Relaxed structures from a DFT study of CH3C(CH2)CH2 adsorbed on Al-terminated NiAl(100)

They can include metastable forms and reference structures, such as a clean host or a free molecule. Learned potentials proposed many of the starting structures, and made any amorphous part.

A slab (Al48C4H7Ni36), relaxed in rev-vdW-DF2 with the first 48 atoms held:
95
Lattice="10.3862 0 0 -3.9947 9.5872 0 0 0 25" pbc="T T F"
Al 1.997 0.4 6
Al 5.992 1.198 6
Al -0.399 1.997 6
Al 3.595 2.796 6
Al 7.59 3.595 6
Al 1.198 4.394 6
Al 5.193 5.193 6
Al -1.198 5.992 6
Al 2.796 6.791 6
Al 6.791 7.59 6
Al 0.399 8.389 6
Al 4.394 9.188 6
Ni 0 0 7.44
Ni 3.995 0.799 7.44
Ni 7.989 1.598 7.44
Ni 1.598 2.397 7.44
Ni 5.593 3.196 7.44
Ni -0.799 3.995 7.44
Ni 3.196 4.794 7.44
Ni 7.19 5.593 7.44
Ni 0.799 6.392 7.44
Ni 4.794 7.19 7.44
Ni -1.598 7.989 7.44
Ni 2.397 8.788 7.44
Al 1.997 0.4 8.881
Al 5.992 1.198 8.881
Al -0.399 1.997 8.881
Al 3.595 2.796 8.881
Al 7.59 3.595 8.881
Al 1.198 4.394 8.881
Al 5.193 5.193 8.881
Al -1.198 5.992 8.881
Al 2.796 6.791 8.881
Al 6.791 7.59 8.881
Al 0.399 8.389 8.881
Al 4.394 9.188 8.881
Ni 0 0 10.321
Ni 3.995 0.799 10.321
Ni 7.989 1.598 10.321
Ni 1.598 2.397 10.321
Ni 5.593 3.196 10.321
Ni -0.799 3.995 10.321
Ni 3.196 4.794 10.321
Ni 7.19 5.593 10.321
Ni 0.799 6.392 10.321
Ni 4.794 7.19 10.321
Ni -1.598 7.989 10.321
Ni 2.397 8.788 10.321
Al -0.384 1.985 11.745
Al 1.179 4.385 11.749
Al 2.001 0.394 11.78
Al 5.981 1.205 11.775
Al 3.615 2.807 11.77
Al 7.584 3.597 11.766
Al 5.191 5.21 11.796
Al -1.224 5.982 11.759
Al 2.803 6.819 11.765
Al 6.786 7.559 11.796
Al 0.41 8.406 11.764
Al 4.408 9.176 11.783
Ni 7.987 1.597 13.157
Ni 1.641 2.413 13.21
Ni -0.836 3.98 13.246
Ni 3.126 4.841 13.193
Ni 0.769 6.378 13.157
Ni -1.566 7.971 13.206
Ni 4.013 0.825 13.293
Ni 5.645 3.187 13.276
Ni 7.199 5.489 13.335
Ni 2.432 8.851 13.259
Ni 6.392 9.527 13.294
Ni 4.764 7.252 13.364
Al -0.354 1.987 14.495
Al 2.014 0.389 14.609
Al 3.597 2.861 14.597
Al 1.164 4.399 14.601
Al 5.129 5.188 14.598
Al -1.172 5.996 14.608
Al 2.723 6.812 14.588
Al 6.84 7.532 14.622
Al 0.418 8.364 14.584
Al 5.967 1.2 14.742
Al 7.639 3.512 14.776
Al 4.404 9.273 14.777
C 7.876 0.26 16.649
C 6.785 1.359 16.617
C 7.388 2.786 16.649
H 6.666 3.477 17.122
H 3.467 8.935 17.117
H 8.738 0.565 17.275
H 8.305 2.824 17.27
H 5.313 0.168 17.729
H 4.976 1.917 17.729
C 5.783 1.166 17.762
H 6.29 1.264 18.741

A slab (Al48C4H7Ni36), relaxed in rev-vdW-DF2 with the first 48 atoms held:
95
Lattice="10.3862 0 0 -3.9947 9.5872 0 0 0 25" pbc="T T F"
Al 1.997 0.4 6
Al 5.992 1.198 6
Al -0.399 1.997 6
Al 3.595 2.796 6
Al 7.59 3.595 6
Al 1.198 4.394 6
Al 5.193 5.193 6
Al -1.198 5.992 6
Al 2.796 6.791 6
Al 6.791 7.59 6
Al 0.399 8.389 6
Al 4.394 9.188 6
Ni 0 0 7.44
Ni 3.995 0.799 7.44
Ni 7.989 1.598 7.44
Ni 1.598 2.397 7.44
Ni 5.593 3.196 7.44
Ni -0.799 3.995 7.44
Ni 3.196 4.794 7.44
Ni 7.19 5.593 7.44
Ni 0.799 6.392 7.44
Ni 4.794 7.19 7.44
Ni -1.598 7.989 7.44
Ni 2.397 8.788 7.44
Al 1.997 0.4 8.881
Al 5.992 1.198 8.881
Al -0.399 1.997 8.881
Al 3.595 2.796 8.881
Al 7.59 3.595 8.881
Al 1.198 4.394 8.881
Al 5.193 5.193 8.881
Al -1.198 5.992 8.881
Al 2.796 6.791 8.881
Al 6.791 7.59 8.881
Al 0.399 8.389 8.881
Al 4.394 9.188 8.881
Ni 0 0 10.321
Ni 3.995 0.799 10.321
Ni 7.989 1.598 10.321
Ni 1.598 2.397 10.321
Ni 5.593 3.196 10.321
Ni -0.799 3.995 10.321
Ni 3.196 4.794 10.321
Ni 7.19 5.593 10.321
Ni 0.799 6.392 10.321
Ni 4.794 7.19 10.321
Ni -1.598 7.989 10.321
Ni 2.397 8.788 10.321
Al 2.009 0.406 11.789
Al 5.981 1.191 11.777
Al -0.376 2.004 11.777
Al 3.593 2.782 11.789
Al 7.557 3.59 11.757
Al 1.201 4.37 11.777
Al 5.175 5.18 11.765
Al -1.206 6.025 11.757
Al 2.797 6.764 11.768
Al 6.796 7.612 11.765
Al 0.402 8.401 11.777
Al 4.42 9.198 11.768
Ni 8.013 1.61 13.211
Ni -0.884 4.052 13.178
Ni 7.169 5.607 13.184
Ni 0.797 6.365 13.211
Ni 4.796 7.189 13.181
Ni 2.465 8.743 13.229
Ni 0.052 0.036 13.311
Ni 5.552 3.198 13.289
Ni 3.183 4.732 13.311
Ni -1.615 8.026 13.29
Ni 3.967 0.817 13.362
Ni 1.671 2.348 13.356
Al 6.046 1.163 14.558
Al -0.424 2.08 14.582
Al 7.554 3.613 14.614
Al 1.113 4.385 14.582
Al 5.205 5.236 14.609
Al -1.228 6.018 14.614
Al 2.812 6.753 14.622
Al 6.756 7.562 14.609
Al 0.453 8.352 14.558
Al 4.435 9.188 14.622
Al 2.003 0.357 14.766
Al 3.637 2.807 14.766
C 1.99 0.629 16.902
C 3.38 2.713 16.902
H 1.063 1.211 16.988
H 2.487 3.346 16.988
C 3.198 1.329 17.168
H 4.281 3.169 17.329
H -2.08 9.21 17.33
H 5.332 0.985 17.389
H 0.34 9.078 17.392
C 4.365 0.551 17.69
H 4.32 0.584 18.794

A slab (Al48C4H7Ni36), relaxed in rev-vdW-DF2 with the first 48 atoms held:
95
Lattice="10.3862 0 0 -3.9947 9.5872 0 0 0 25" pbc="T T F"
Al 1.997 0.4 6
Al 5.992 1.198 6
Al -0.399 1.997 6
Al 3.595 2.796 6
Al 7.59 3.595 6
Al 1.198 4.394 6
Al 5.193 5.193 6
Al -1.198 5.992 6
Al 2.796 6.791 6
Al 6.791 7.59 6
Al 0.399 8.389 6
Al 4.394 9.188 6
Ni 0 0 7.44
Ni 3.995 0.799 7.44
Ni 7.989 1.598 7.44
Ni 1.598 2.397 7.44
Ni 5.593 3.196 7.44
Ni -0.799 3.995 7.44
Ni 3.196 4.794 7.44
Ni 7.19 5.593 7.44
Ni 0.799 6.392 7.44
Ni 4.794 7.19 7.44
Ni -1.598 7.989 7.44
Ni 2.397 8.788 7.44
Al 1.997 0.4 8.881
Al 5.992 1.198 8.881
Al -0.399 1.997 8.881
Al 3.595 2.796 8.881
Al 7.59 3.595 8.881
Al 1.198 4.394 8.881
Al 5.193 5.193 8.881
Al -1.198 5.992 8.881
Al 2.796 6.791 8.881
Al 6.791 7.59 8.881
Al 0.399 8.389 8.881
Al 4.394 9.188 8.881
Ni 0 0 10.321
Ni 3.995 0.799 10.321
Ni 7.989 1.598 10.321
Ni 1.598 2.397 10.321
Ni 5.593 3.196 10.321
Ni -0.799 3.995 10.321
Ni 3.196 4.794 10.321
Ni 7.19 5.593 10.321
Ni 0.799 6.392 10.321
Ni 4.794 7.19 10.321
Ni -1.598 7.989 10.321
Ni 2.397 8.788 10.321
Al 1.199 4.415 11.749
Al 2.813 6.782 11.745
Al 1.98 0.395 11.796
Al 5.982 1.206 11.774
Al -0.422 1.98 11.765
Al 3.593 2.774 11.77
Al 7.578 3.579 11.764
Al 5.2 5.192 11.78
Al -1.199 6.019 11.759
Al 6.818 7.607 11.796
Al 0.395 8.394 11.766
Al 4.41 9.18 11.783
Ni 1.527 2.443 13.193
Ni -0.799 4.027 13.156
Ni 3.196 4.748 13.211
Ni 7.219 5.57 13.208
Ni 0.798 6.431 13.246
Ni 2.396 8.792 13.156
Ni 4.023 0.754 13.275
Ni 7.945 1.541 13.259
Ni 5.575 3.17 13.295
Ni 4.849 7.213 13.293
Ni -1.5 8.021 13.334
Ni 10.318 0.005 13.364
Al 2.823 6.755 14.495
Al 1.977 0.459 14.599
Al -0.448 2.058 14.588
Al 3.536 2.769 14.597
Al 7.619 3.587 14.585
Al 1.179 4.424 14.601
Al 5.207 5.182 14.609
Al -1.192 5.966 14.608
Al 6.862 7.569 14.622
Al 5.982 1.22 14.741
Al 0.493 8.376 14.776
Al 4.32 9.145 14.775
C 6.148 0.405 16.617
C 1.064 8.892 16.649
C 3.584 9.398 16.648
H 8.266 0.536 17.122
H 0.149 9.297 17.118
H 1.377 8.03 17.27
H 3.627 8.479 17.266
H 4.944 1.872 17.718
H 6.692 2.221 17.726
C 5.945 1.409 17.758
H 6.041 0.906 18.741
